Simulation summary

hexagonal La2O3 [P-3m1], interstitial Cl | HSE06 (remark: the guest may have taken a host atom's site; this charge state isn't settled) | r_min(Cl–La), charge state q = +3 2.87 angstrom | r_min(Cl–La), charge state q = +2 2.88 angstrom | r_min(Cl–La), charge state q = +1 2.89 angstrom